Computed values

Randomly placed Rh atoms on Al sites in Al (space group Fm-3m) (2.9 per 100 lattice sites) was studied in r²SCAN on PBEsol geometries, where its approximate percentage of the projected density of states at E_F on Al atoms equals 83 % and its approximate percentage of the projected density of states at E_F on Rh atoms equals 17 %.